Calculations on Cs4HgTe2 (space group P3m1, #156) with r²SCAN+rVV10 yield an atomic volume of 55 A^3/atom. Calculations on NaCl-type LuTe with r2SCAN yield a mass density of 9.21 g/cm^3, a cohesive energy of 4.53 eV atom⁻¹ and a density of states at the Fermi level of 0.54 per eV per atom. With r²SCAN+rVV10, averaged at 300 K, we obtain for Si3As2PCl3 (space group P31m, #157) a mean hole effective mass m_h* of 0.60 m0. Calculations on SrNiH3 (space group Pm-3m) with r2SCAN yield a mass density of 5.08 g/cm^3, an E_hull (compound itself excluded from the hull) of 27 meV atom⁻¹, a cohesive energy of 3.15 eV atom⁻¹ and a density of states at the Fermi level of 0.18 per eV per atom.